Calculated properties

With r2SCAN+rVV10, we obtain for a supported Ni_2 cluster on 1L HfS2 (1T polytype) (lowest in energy among the flat-lying isomers) a d_min(Ni-Ni) in the cluster of 2.35 Å, a d_min(S_surf) of 2.11 Å, a cluster charge by Bader (QTAIM) partitioning of 0.43 e, a net spin magnetisation of the cluster by Hirshfeld partitioning of 0.0 Bohr magnetons and a cluster–support adhesion energy, E_adh (gas-phase cluster fixed in the adsorbed geometry as reference, positive for binding) of 5.72 eV.

With r2SCAN+rVV10, we obtain for the clean W-terminated WC(0001) surface with an adsorbed Ni_2 cluster (lowest in energy among the flat-lying isomers) a d_min(Ni-Ni) in the cluster of 2.72 Å, a d_min(W_surf) of 2.40 Å, a cluster charge by Bader (QTAIM) partitioning of -0.77 e, a net spin magnetisation of the cluster by Hirshfeld partitioning of 0.0 Bohr magnetons and a cluster–support adhesion energy, E_adh (gas-phase cluster fixed in the adsorbed geometry as reference, positive for binding) of 7.78 eV.

Calculations on Ni_4 supported on CH3-passivated Si(111), every top-layer Si atom capped by a single CH3 (lowest-energy 3D or upright configuration) with r2SCAN+rVV10 (remark: an atom lies within the surface) yield a d_min(Ni-Ni) in the cluster of 2.47 Å, a d_min(H_surf) of 1.80 Å, a net spin magnetisation of the cluster by Hirshfeld partitioning of 0.0 Bohr magnetons and a cluster–support adhesion energy, E_adh (gas-phase cluster fixed in the adsorbed geometry as reference, positive for binding) of 10.26 eV.

Calculations on a 3-atom Ni cluster on the hydroxylated α-Al2O3(0001) surface (bridging OH density 15.3 nm⁻²) (lowest-energy 3D or upright configuration) with r2SCAN+rVV10 yield a d_min(Ni-Ni) in the cluster of 2.18 Å, a d_min(O_surf) of 2.02 Å, a cluster charge by Bader (QTAIM) partitioning of 0.02 e, a net spin magnetisation of the cluster by Hirshfeld partitioning of 2.1 Bohr magnetons and a cluster–support adhesion energy, E_adh (gas-phase cluster fixed in the adsorbed geometry as reference, positive for binding) of 2.12 eV.

Calculations on a 6-atom Ni cluster on bare TiN(111), ending in Ti (lowest flat-lying form) with GGA-PBEsol (remark: the slab's magnetism may be an artefact) yield a d_min(Ni-Ni) in the cluster of 2.49 Å, a d_min(Ti_surf) of 2.33 Å, a cluster charge by Bader (QTAIM) partitioning of -3.72 e, a net spin magnetisation of the cluster by Hirshfeld partitioning of 0.0 Bohr magnetons and a cluster–support adhesion energy, E_adh (gas-phase cluster fixed in the adsorbed geometry as reference, positive for binding) of 18.63 eV.

Calculations on a 2-atom Ni cluster on clean beta-phase Si3N4(0001) (lowest in energy among the flat-lying isomers) with r2SCAN+rVV10 (remark: the surface is metastable, as it has a lower form) yield a d_min(Ni-Ni) in the cluster of 2.48 Å, a d_min(N_surf) of 1.86 Å, a cluster charge by Bader (QTAIM) partitioning of 0.52 e, a net spin magnetisation of the cluster by Hirshfeld partitioning of 0.1 Bohr magnetons and a cluster–support adhesion energy, E_adh (gas-phase cluster fixed in the adsorbed geometry as reference, positive for binding) of 7.22 eV.

With GGA-PBEsol, we obtain for Ni_6/θ-TaN(0001)-Ta (clean surface, Ta-terminated) (lowest in energy among the flat-lying isomers) a d_min(Ni-Ni) in the cluster of 2.60 Å, a d_min(Ta_surf) of 2.40 Å, a cluster charge by Bader (QTAIM) partitioning of -2.86 e, a net spin magnetisation of the cluster by Hirshfeld partitioning of 0.0 Bohr magnetons and a cluster–support adhesion energy, E_adh (gas-phase cluster fixed in the adsorbed geometry as reference, positive for binding) of 21.36 eV.

With r2SCAN+rVV10, we obtain for Ni_3 cluster on α-cristobalite SiO2(101) with 4.9 single silanols per nm² (lowest-energy 3D or upright configuration) a d_min(Ni-Ni) in the cluster of 2.14 Å, a d_min(O_surf) of 1.97 Å, a cluster charge by Bader (QTAIM) partitioning of 0.11 e, a net spin magnetisation of the cluster by Hirshfeld partitioning of 2.1 Bohr magnetons and a cluster–support adhesion energy, E_adh (gas-phase cluster fixed in the adsorbed geometry as reference, positive for binding) of 1.92 eV.

With r2SCAN+rVV10, we obtain for Ni5 cluster adsorbed on graphene (lowest-energy 3D or upright configuration) a d_min(Ni-Ni) in the cluster of 2.20 Å, a d_min(C_surf) of 2.03 Å, a cluster charge by Bader (QTAIM) partitioning of 0.89 e, a net spin magnetisation of the cluster by Hirshfeld partitioning of 2.4 Bohr magnetons and a cluster–support adhesion energy, E_adh (gas-phase cluster fixed in the adsorbed geometry as reference, positive for binding) of 1.76 eV.

Calculations on Ni_2 cluster on monolayer MoSe2 (lowest-energy 3D or upright configuration) with r2SCAN+rVV10 yield a d_min(Ni-Ni) in the cluster of 2.17 Å, a d_min(Se_surf) of 2.27 Å, a cluster charge by Bader (QTAIM) partitioning of 0.17 e, a net spin magnetisation of the cluster by Hirshfeld partitioning of 2.0 Bohr magnetons and a cluster–support adhesion energy, E_adh (gas-phase cluster fixed in the adsorbed geometry as reference, positive for binding) of 2.56 eV.

With r2SCAN+rVV10, we obtain for a 5-atom Ni cluster on bare AlN(10-10) (lowest flat-lying form) a d_min(Ni-Ni) in the cluster of 2.24 Å, a d_min(N_surf) of 1.87 Å, a cluster charge by Bader (QTAIM) partitioning of -0.69 e, a net spin magnetisation of the cluster by Hirshfeld partitioning of 4.2 Bohr magnetons and a cluster–support adhesion energy, E_adh (gas-phase cluster fixed in the adsorbed geometry as reference, positive for binding) of 10.96 eV.

Calculations on Ni_2 cluster on monolayer MoS2 (lowest-energy 3D or upright configuration) with r2SCAN+rVV10 yield a d_min(Ni-Ni) in the cluster of 2.19 Å, a d_min(S_surf) of 2.16 Å, a cluster charge by Bader (QTAIM) partitioning of 0.33 e, a net spin magnetisation of the cluster by Hirshfeld partitioning of 2.1 Bohr magnetons and a cluster–support adhesion energy, E_adh (gas-phase cluster fixed in the adsorbed geometry as reference, positive for binding) of 2.85 eV.

Calculations on Ni5/Cu(100) (lowest-energy 3D or upright configuration) with r2SCAN+rVV10 yield a d_min(Ni-Ni) in the cluster of 2.31 Å, a d_min(Cu_surf) of 2.42 Å, a cluster charge by Bader (QTAIM) partitioning of 0.04 e, a net spin magnetisation of the cluster by Hirshfeld partitioning of 4.5 Bohr magnetons and a cluster–support adhesion energy, E_adh (gas-phase cluster fixed in the adsorbed geometry as reference, positive for binding) of 9.21 eV.

With r2SCAN+rVV10, we obtain for Ni2 cluster adsorbed on clean InP(110) (putative ground state, reactive adsorption included) (remark: an atom lies within the surface; it reacts with the surface, and a lower structure may well be missing) a d_min(Ni-Ni) in the cluster of 2.40 Å, a d_min(P_surf) of 2.15 Å, a cluster charge by Bader (QTAIM) partitioning of 0.10 e, a net spin magnetisation of the cluster by Hirshfeld partitioning of 0.0 Bohr magnetons and a cluster–support adhesion energy, E_adh (gas-phase cluster fixed in the adsorbed geometry as reference, positive for binding) of 6.71 eV.

With GGA-PBEsol, we obtain for Ni_4 on clean tetragonal W2N(001) (β-Mo2N structure) (lowest in energy among the flat-lying isomers) (remark: the surface is metastable, as it has a lower form) a d_min(Ni-Ni) in the cluster of 2.42 Å, a d_min(N_surf) of 1.85 Å, a cluster charge by Bader (QTAIM) partitioning of -0.67 e, a net spin magnetisation of the cluster by Hirshfeld partitioning of 0.0 Bohr magnetons and a cluster–support adhesion energy, E_adh (gas-phase cluster fixed in the adsorbed geometry as reference, positive for binding) of 12.18 eV.

With r2SCAN+rVV10, we obtain for Ni2 cluster adsorbed on clean NiAl(110) (lowest in energy among the flat-lying isomers) a d_min(Ni-Ni) in the cluster of 2.34 Å, a d_min(Al_surf) of 2.27 Å, a cluster charge by Bader (QTAIM) partitioning of -1.22 e, a net spin magnetisation of the cluster by Hirshfeld partitioning of 1.4 Bohr magnetons and a cluster–support adhesion energy, E_adh (gas-phase cluster fixed in the adsorbed geometry as reference, positive for binding) of 5.61 eV.